Calculated properties

amorphous In-Ga-Zn oxide (In:Ga:Zn = 2:1:2) by r²SCAN (remark: a learned potential made the glass) → proportion of Ga atoms with CN = 4 64 %, proportion of Ga atoms with CN = 5 34 %, proportion of Ga atoms with CN = 6 2 %
non-crystalline In-Ga-Zn oxide with In, Ga and Zn in a 2:3:1 molar ratio by r²SCAN (remark: a learned potential made the glass) → proportion of Ga atoms with CN = 4 65 %, proportion of Ga atoms with CN = 5 34 %, proportion of Ga atoms with CN = 6 1 %
amorphous InGaZnO4 (cooled at 270 K/ps) by r²SCAN (remark: a learned potential made the glass) → proportion of Ga atoms with CN = 4 71 %, proportion of Ga atoms with CN = 5 27 %, proportion of Ga atoms with CN = 6 2 %